Computed values

## β-Si3N4, substitutional manganese on the silicon site, charge +1, spin 1, about Cs symmetry, nucleus: N with 2 Si at 1.75 to 1.76 Å and 1 Mn at 1.78 Å, 1.78 Å from the atom with the most spin, mean of 2 alike
DD-PBE0 on HSE06 geometries results
isotropic part of the nitrogen-14 hyperfine tensor: -2.65 MHz
¹⁴N dipolar HFCC A_dip (A∥ = A_iso + 2A_dip): 2.11 MHz
¹⁴N NQCC: -1.95 MHz
N↑ − N↓ in the atom's Voronoi cell: 0.026 electrons